First-principles data

* Pt2HfSe5Te [Cm]: r2SCAN+D3(BJ) formation energy -0.70 eV per atom
* IrSiS [P21/c]: r²SCAN average S-site bond length (4 nearest neighbors) 2.419 Å
* In2NP [P3m1], biaxially strained by -1.5% in the (0001) plane: r²SCAN (remark: without LO-TO splitting) highest Γ-point phonon frequency 543 cm-1
* Au3VTe4 [P-43m]: HISS (remark: without LO-TO splitting) highest Γ-point phonon frequency 268 cm-1
* Pt2LaMg2 [I4/mmm]: SCAN+rVV10 average volume per atom 20.6 Å^3/atom
* HgZnCd2Be2S6 [Cm], strained +1.5% in shear between [100] and [010]: HSE06 calculated band gap 2.35 eV
* Y2Rh2Sb [Immm]: PBEsol bulk modulus 122 GPa
* wurtzite magnesium selenide [P6_3mc], biaxially strained by -0.75% in the (11-20) plane: r²SCAN E_strained − E_unstrained 0.651 meV/atom, direction-averaged in-plane stress σ_ip (positive for tension) -0.523 GPa